Computed values

a free-standing (111) film of 5 cation layers cut from polar orthorhombic (Pca21) HfO2, polar axis c, at -1.5% biaxial strain, bare; r²SCAN+rVV10 (remark: not checked against measurements; includes the effect of the field from its faces' net charge); excess stress per face along the cell's 7.00 Å edge (positive if tensile): 3.42 N/m; excess stress per face perpendicular to the cell's 7.00 Å edge (positive if tensile): 4.46 N/m; magnitude of the shear excess stress per face along the cell's 7.00 Å edge: 0.25 N/m